First-principles data

Cu2ZnSiSe2S2 (space group Fmm2, orthorhombic) / r2SCAN / distance to the next valence band 0.01 eV